Simulation summary

According to PBEsol+U+D4, an atomically thin sheet of UO2Br has a magnetization M of 0.2 μB/atom.